Calculated properties

formula; space group; method; result
TaV2Ru3; P4/mmm, No. 123; r²SCAN; "ħω_p (intraband, unscreened) 4.34 eV; minimum unscreened plasma energy over polarizations 2.47 eV; position of the lowest plasmon resonance 10.41 eV; absorptance averaged over the solar spectrum in the opaque limit 37 %; luminous transmittance T_lum for a 10 nm thin film 9 %; bandwidth of hyperbolic dispersion 0.00 eV"
CeAcBeN3; P21/m, No. 11; r²SCAN; average volume per atom 15.3 Å³/atom
Cu2NiSiSe4; Fmm2, No. 42; r²SCAN; magnetic moment per atom 0.00 μ_B/atom
HgSbI; C2/m, No. 12; r²SCAN+rVV10; average volume per atom 35.2 Å³/atom
ordered Ba1.5Sr1.5Pd2; Amm2, No. 38; r²SCAN; "average Bader volume of Ba 30.5 Å3; average Bader volume of Sr 28.3 Å3; average Bader volume of Pd 36.9 Å3"
Ca8AuIn2; C2/m, No. 12; r²SCAN; heat of formation -0.43 eV/atom
Ca2RhPt4Ge3; P-4m2, No. 115; r²SCAN; "Re(ε) at 633 nm -7.5; imaginary relative permittivity (2nk) at 633 nm 18"
Sr2NiTeO6; I4/m, No. 87; r²SCAN+U; "electron density-of-states effective mass 0.40 m_0; NC (300 K) 6.2e+18 cm⁻³; separation between the lowest conduction band and the next one of the same spin 0.65 eV; effective mass of holes 1.9 m_0; density-of-states mass md* for holes 4.5 m_0; effective valence band density of states (300 K) 2.4e+20 cm⁻³"